The band of the O-H stretch of weakly hydrogen-bonded OH bonded to Si (the lower in wavenumber of 2 such; one mode per cell) at the reacting site after the step O-H* + MoOCl4 → O-MoOCl3* + HCl on alpha-cristobalite SiO2 (101) surface carrying 4.9 × 10¹⁴ single silanols/cm² (1.6 nm² surface cell) was studied in rev-vdW-DF2 (remark: not checked against measurements; the product may have lower forms), where its out-of-plane IR intensity per cell equals 130 km/mol.

Within rev-vdW-DF2, the band of the antisymmetric C-H stretch of CH3 bonded to C (2 modes per cell) at the reacting site after the step N-H* + Si(nPr)Cl3 → N-Si(nPr)Cl2* + HCl on β-Si3N4(0001) covered with NH2 (6.0 nm⁻²) and NH (6.0 nm⁻²) (1.5 nm² surface cell) (remark: not checked against measurements; the product may have lower forms) is found to have an out-of-plane IR intensity per cell of 25 km/mol.